Crystal, Space group, Functional, Remark, Result
MgPd4Au4, "I4/mmm, #139", EAM (force field), -, min. optical phonon freq. at Γ (imag. as negative) 63.87 cm^-1
LaPdPb2, Cmcm, PET-OMAD-S (machine-learned potential), -, min. optical phonon freq. at Γ (imag. as negative) -53.28 cm^-1
VFeCoPt, Pmmm, GGA-PBEsol, doubtful, min. optical phonon freq. at Γ (imag. as negative) 115.6 cm^-1
ordered Al0.5Ga0.5S, "Cm, #8", PET-OMAD-S+D3(BJ) (machine-learned potential), -, min. optical phonon freq. at Γ (imag. as negative) 65.93 cm^-1
CsLaPb2O6, P4/mmm, SevenNet-0 (machine-learned potential), -, min. optical phonon freq. at Γ (imag. as negative) -101.5 cm^-1
Pb4CdS5, I4/mmm, MACE-MPA-0 (machine-learned potential), -, min. optical phonon freq. at Γ (imag. as negative) -74.52 cm^-1
Fe5PbAl4, "P4/mmm, #123", SevenNet-l3i5 (machine-learned potential), -, min. optical phonon freq. at Γ (imag. as negative) 46.20 cm^-1
RbLiZrF6, "P312, #149", PET-MAD-S 1.6 (machine-learned potential), -, min. optical phonon freq. at Γ (imag. as negative) 68.21 cm^-1
Ni2Co7, "Immm, #71", EAM (force field), -, min. optical phonon freq. at Γ (imag. as negative) 57.21 cm^-1
Mg3La3CoPd2, P-62m, PET-OMat-S (machine-learned potential), -, min. optical phonon freq. at Γ (imag. as negative) 73.11 cm^-1
TiPdPb, "F-43m, #216", GGA-PBEsol, -, min. optical phonon freq. at Γ (imag. as negative) 165.2 cm^-1; birefringence Δn (ne − no) 0.000
ScCuZnAl, "F-43m, #216", MACE-MPA-0 (machine-learned potential), -, min. optical phonon freq. at Γ (imag. as negative) 116.5 cm^-1
La3In2Ga, P-3m1, GGA-PBEsol, -, min. optical phonon freq. at Γ (imag. as negative) 59.69 cm^-1
Al2SSe2, "Cc, #9", PET-OMat-S (machine-learned potential), -, min. optical phonon freq. at Γ (imag. as negative) 59.53 cm^-1
LiCdBr3, "C2/m, #12", PET-MAD-S 1.6+D3(BJ) (machine-learned potential), -, min. optical phonon freq. at Γ (imag. as negative) 21.09 cm^-1
Sc5Sb4S, "I4/mmm, #139", PET-OMat-S (machine-learned potential), -, min. optical phonon freq. at Γ (imag. as negative) 40.42 cm^-1
HfRu3N4, "C2/m, #12", PET-MAD-S 1.6 (machine-learned potential), -, min. optical phonon freq. at Γ (imag. as negative) -248.3 cm^-1
In4Bi, "P-3m1, #164", GGA-PBEsol, -, min. optical phonon freq. at Γ (imag. as negative) 22.83 cm^-1; spectral reflectance at 589 nm 86.76 %; refractive index at 589 nm 1.532; Im(ñ) at 589 nm 6.314; refractive index at 193 nm 0.150; Im(ñ) at 193 nm 1.897
RbKCdTe, "F-43m, #216", PET-MAD-S 1.6 (machine-learned potential), -, min. optical phonon freq. at Γ (imag. as negative) 40.76 cm^-1
Ru9Pt, "P-6m2, #187", SevenNet-0 (machine-learned potential), -, min. optical phonon freq. at Γ (imag. as negative) 23.82 cm^-1
La2GeBr2, "R-3m, #166", optB88-vdW, -, min. optical phonon freq. at Γ (imag. as negative) 66.22 cm^-1
Ba2ScTaO6, "P4/mmm, #123", GGA-PBEsol, -, min. optical phonon freq. at Γ (imag. as negative) -46.56 cm^-1
MgHg7S4Se4, P3m1, PET-OMat-S (machine-learned potential), -, min. optical phonon freq. at Γ (imag. as negative) 14.50 cm^-1
Ga6PAs5, R3, PET-MAD-S 1.6 (machine-learned potential), -, min. optical phonon freq. at Γ (imag. as negative) 66.18 cm^-1